DFT results

According to r2SCAN, amorphous In-Ga-Zn oxide (In:Ga:Zn = 3:1:1) (defect-free) (remark: such values missed their lab check, which had only other elements; a learned potential made the glass) has a ¹¹⁵In NMR quadrupolar coupling C_Q (mean absolute value, averaged over 8 melt-quench models) of 201 MHz, a mean absolute ¹¹⁵In quadrupolar coupling constant C_Q (minimum of 8 quenched samples) of 186 MHz, a site-averaged absolute QCC (C_Q) of In-115, maximum among 8 quenched structures of 214 MHz and a 1σ scatter of the mean quadrupole coupling constant magnitude C_Q of ¹¹⁵In over 8 quenched samples of 9 MHz. According to LAK on r²SCAN geometries, the 30 In atoms in amorphous In-Ga-Zn oxide (In:Ga:Zn = 5:1:6) (defect-free, quenched sample 5) (remark: such values missed their lab check, which had only other elements; a learned potential made the glass) has a mean abs(C_Q) of In-115 over all sites of 193 MHz, a mean abs(C_Q) of ¹¹⁵In (19 sites, In–O CN = 5) of 202 MHz and a mean abs(C_Q) of ¹¹⁵In (10 sites, In–O CN = 6) of 178 MHz.